Simulation summary

(101) surface of α-cristobalite SiO₂ with a single-silanol density of 4.9 nm⁻², etch step (*O)HfF3 + HCl(g) → *OH + HfClF3(g) (HCl breaking the last Hf-O back bond; once the site has reacted with 2 HF; Hf in place of the reacting Si atom; the site also has a dative bond to *OH), 1.63 nm² cell
functional: HSE06-D3(BJ)//r2SCAN+rVV10
remark: the reference surface relaxed to a lower form
calculated gap of the thin slab with its surface states (before the step): 7.76 eV
highest occupied level of the slab (before the step, relative to vacuum): -9.44 eV
lowest unoccupied level of the slab (before the step, relative to vacuum): -1.68 eV
calculated gap of the thin slab with its surface states (after the step, with any gaseous product gone): 7.64 eV
highest occupied level of the slab (after the step, with any gaseous product gone, relative to vacuum): -9.08 eV
lowest unoccupied level of the slab (after the step, with any gaseous product gone, relative to vacuum): -1.44 eV

Si(111) surface with each topmost Si atom bonded to one F atom, etch step (*Si)3SiF + H2O(g) → (*Si)3Si(OH) + HF(g) (H2O replacing F), 1.15 nm² cell
functional: r2SCAN+rVV10
remark: its k-points omit Γ, so the gap may be too wide
calculated gap of the thin slab with its surface states (before the step): 1.30 eV
calculated gap of the thin slab with its surface states (at the transition state): 1.31 eV
calculated gap of the thin slab with its surface states (after the step, with any gaseous product gone): 1.29 eV

amorphous Si₃N₄ substrate covered with NH₂ at 4.3 per nm² and NH at 4.3 per nm², etch step (*N)SiF3 + HF(g) + NH3(g) → *NH + NH3(g) + SiF4(g) (HF breaking the last Si-N back bond, with NH3 as the proton's relay; once the site has reacted with 2 HF; the site also has a dative bond to *NH2), at the Si that starts bonded to F at 1.61, F at 1.61, F at 1.63, N at 1.73 and N at 2.15 Å, whose 1.73 Å bond breaks, 1.16 nm² cell
functional: HSE06-D3(BJ)//r2SCAN+rVV10
remark: its edge-sharing tetrahedra may be unusually reactive; one patch of a glass that a learned potential made; one site of one small amorphous model; the surface is metastable, as it has a lower form
calculated gap of the thin slab with its surface states (after the step, with any gaseous product gone): 4.66 eV
highest occupied level of the slab (after the step, with any gaseous product gone, relative to vacuum): -5.49 eV
lowest unoccupied level of the slab (after the step, with any gaseous product gone, relative to vacuum): -0.83 eV

clean Si(001)-2×1, with its top layer of Ge, reaction N (adatom) + Ge (top layer) → N (top layer) + Ge (adatom) (incorporation of an adatom), 2.36 nm² cell
functional: HSE06-D3(BJ)//r2SCAN+rVV10
remark: its k-points omit Γ, so the gap may be too wide
calculated gap of the thin slab with its surface states (with N as an adatom): 0.57 eV
highest occupied level of the slab (with N as an adatom, relative to vacuum): -5.19 eV
lowest unoccupied level of the slab (with N as an adatom, relative to vacuum): -4.62 eV
calculated gap of the thin slab with its surface states (with N in the top layer, and the Ge atom that it displaced as an adatom nearby): 1.02 eV
highest occupied level of the slab (with N in the top layer, and the Ge atom that it displaced as an adatom nearby, relative to vacuum): -5.17 eV
lowest unoccupied level of the slab (with N in the top layer, and the Ge atom that it displaced as an adatom nearby, relative to vacuum): -4.15 eV

amorphous Si₂N₂O with NH₂, OH and NH surface densities of 1.7, 3.4 and 3.4 nm⁻², respectively, etch step (*NH)2(*O)Si(OH) + HF(g) + NH3(g) → (*NH)(*O)SiF(OH) + *NH2 + NH3(g) (HF breaking the Si-N back bond, with NH3 as the proton's relay), at the Si that starts bonded to O at 1.62, O at 1.66, N at 1.70 and N at 1.73 Å, whose 1.73 Å bond breaks, 1.18 nm² cell
functional: HSE06-D3(BJ)//r2SCAN+rVV10
remark: one patch of a glass that a learned potential made; one site of one small amorphous model; the surface is metastable, as it has a lower form
calculated gap of the thin slab with its surface states (before the step): 5.19 eV
highest occupied level of the slab (before the step, relative to vacuum): -6.25 eV
lowest unoccupied level of the slab (before the step, relative to vacuum): -1.06 eV
calculated gap of the thin slab with its surface states (at the transition state): 4.79 eV

Ge(110) surface with each topmost Ge atom bonded to one H atom, etch step (*Ge)(*GeH)2GeH + H2O(g) → (*GeH)2GeH(OH) + *GeH (H2O breaking the Ge-Ge back bond), 1.36 nm² cell
functional: HSE06-D3(BJ)//r2SCAN+rVV10
remark: its k-points omit Γ, so the gap may be too wide; the saddle covers only a later part of the step
calculated gap of the thin slab with its surface states (at the transition state): 2.23 eV

4H-SiC(0001), with one H on each top Si atom, etch step (*C)3SiH + O(g) → (*C)3Si• + OH(g) (O• taking H), 0.98 nm² cell
functional: HSE06-D3(BJ)//r2SCAN+rVV10
remark: on the hexagonally stacked one of this polytype's two terraces
calculated gap of the thin slab with its surface states (before the step): 3.44 eV
highest occupied level of the slab (before the step, relative to vacuum): -6.51 eV
lowest unoccupied level of the slab (before the step, relative to vacuum): -3.07 eV

(100) surface of Si₀.₅Ge₀.₅ in the 2×1 reconstruction with one H at each end of every dimer, etch step (*Si)2SiF2 + HF(g) → (*Si)SiF3 + *SiH (HF breaking the Si-Si back bond; once the site has reacted with 1 HF), at the Si that starts bonded to F at 1.60, F at 1.61, Si at 2.34 and Si at 2.35 Å, whose 2.35 Å bond breaks, 1.22 nm² cell
functional: r2SCAN+rVV10
remark: its k-points omit Γ, so the gap may be too wide; one random arrangement of the alloy
calculated gap of the thin slab with its surface states (before the step): 1.72 eV
calculated gap of the thin slab with its surface states (at the transition state): 1.61 eV
calculated gap of the thin slab with its surface states (with the products adsorbed): 1.80 eV

GaP(110) (clean surface), reaction Al(CH3)3(g) → Al(CH3)2* + CH3* (dissociative adsorption; Al(CH3)2 goes to the P atom and CH3 to the Ga atom) at two bonded surface atoms (bare Ga and bare P), 1.25 nm² cell
functional: HSE06-D3(BJ)//r2SCAN+rVV10
remark: its k-points omit Γ, so the gap may be too wide
calculated gap of the thin slab with its surface states (before the step): 2.34 eV
highest occupied level of the slab (before the step, relative to vacuum): -6.03 eV
lowest unoccupied level of the slab (before the step, relative to vacuum): -3.69 eV
calculated gap of the thin slab with its surface states (at the transition state): 2.38 eV
calculated gap of the thin slab with its surface states (with the products adsorbed): 2.40 eV

clean MgO(100), etch step *Mg + *OH + HF(g) → *Mg-F + H2O(g) (HF turning OH into H2O; once the site has reacted with 1 HF), 1.41 nm² cell
functional: HSE06-D3(BJ)//r2SCAN+rVV10
calculated gap of the thin slab with its surface states (before the step): 4.92 eV
highest occupied level of the slab (before the step, relative to vacuum): -6.66 eV
lowest unoccupied level of the slab (before the step, relative to vacuum): -1.74 eV
calculated gap of the thin slab with its surface states (after the step, with any gaseous product gone): 4.92 eV
highest occupied level of the slab (after the step, with any gaseous product gone, relative to vacuum): -6.53 eV
lowest unoccupied level of the slab (after the step, with any gaseous product gone, relative to vacuum): -1.61 eV

fluorinated monoclinic ZrO2(-111), with 18.0 F per nm², etch step *ZrF5 + HCl(g) → *ZrF5-Cl + H (on 1 O) (HCl splitting its H-Cl bond), 1.33 nm² cell
functional: HSE06-D3(BJ)//r2SCAN+rVV10
remark: the surface is metastable, as it has a lower form
calculated gap of the thin slab with its surface states (before the step): 5.85 eV
highest occupied level of the slab (before the step, relative to vacuum): -10.49 eV
lowest unoccupied level of the slab (before the step, relative to vacuum): -4.64 eV
calculated gap of the thin slab with its surface states (at the transition state): 4.84 eV

4H-SiC(0001):H surface, neutral Ga atom on Si's site, 0.98 nm² cell
functional: HSE06-D3(BJ)//r2SCAN+rVV10
remark: a state is metallic, and so sensitive to the k-mesh; its electronic state is in doubt; its k-points omit Γ, so the gap may be too wide
calculated gap of the thin slab with its surface states (with Ga in the third atomic layer): 0.16 eV
highest occupied level of the slab (with Ga in the third atomic layer, relative to vacuum): -6.60 eV
lowest unoccupied level of the slab (with Ga in the third atomic layer, relative to vacuum): -6.44 eV
calculated gap of the thin slab with its surface states (with Ga in the fifth atomic layer): 0.10 eV
highest occupied level of the slab (with Ga in the fifth atomic layer, relative to vacuum): -6.53 eV
lowest unoccupied level of the slab (with Ga in the fifth atomic layer, relative to vacuum): -6.43 eV

H-covered Si(001)-2×1, neutral N atom on Si's site, 2.36 nm² cell
functional: HSE06-D3(BJ)//r2SCAN+rVV10
remark: includes a rearrangement of the surface; its k-points omit Γ, so the gap may be too wide
calculated gap of the thin slab with its surface states (with N in the fourth atomic layer (between the dimer rows)): 1.35 eV
highest occupied level of the slab (with N in the fourth atomic layer (between the dimer rows), relative to vacuum): -5.11 eV
lowest unoccupied level of the slab (with N in the fourth atomic layer (between the dimer rows), relative to vacuum): -3.76 eV
calculated gap of the thin slab with its surface states (with N in the fourth atomic layer (under a dimer row)): 1.28 eV
highest occupied level of the slab (with N in the fourth atomic layer (under a dimer row), relative to vacuum): -5.00 eV
lowest unoccupied level of the slab (with N in the fourth atomic layer (under a dimer row), relative to vacuum): -3.71 eV